{"compound": "ZrN (100)/ZnO (10-10)", "method": "r2SCAN+rVV10 with HSE06 band edges", "remark": "this method failed a lab check: a barrier's change between two metals on one substrate", "electron barrier [eV]": -0.15, "hole barrier [eV]": 2.67}
{"compound": "FeB on ZnO(10-10)", "method": "r2SCAN with HSE06 band edges", "remark": "this method failed its lab check", "electron barrier [eV]": -0.02, "hole barrier [eV]": 2.52}
{"compound": "ErSi on diamond(001)", "method": "r2SCAN with HSE06 band edges", "remark": "this method failed its lab check; 4f levels left out", "electron barrier [eV]": 4.44, "hole barrier [eV]": 0.85}
{"compound": "ScH2/Si (110) contact", "method": "r2SCAN with HSE06 band edges", "remark": "this method failed its lab check", "electron barrier [eV]": 0.45, "hole barrier [eV]": 0.67}